Simulation summary

DFT (r2SCAN) predicts that the complex formed by a Sc dopant on a Hf site and an O vacancy in m-hafnium dioxide (net charge -1, at the O lattice position having 4 Hf atoms 2.14 to 2.25 Å away) (remark: the vacancy's electrons may be shared out unevenly) has a net Bader charge of one oxygen atom located 2.1 Å from the centre of the defect of -1.37 e, a net Bader charge of one oxygen atom located 2.2 Å from the centre of the defect of -1.37 e, a mean QTAIM charge q(O) of 2 atoms 2.3 Å from the centre of the defect of -1.30 e, a net Bader charge of one hafnium atom located 2.6 Å from the centre of the defect of 2.05 e, a net Bader charge of one hafnium atom located 2.7 Å from the centre of the defect of 2.39 e and a net Bader charge of one oxygen atom located 2.9 Å from the centre of the defect of -1.31 e.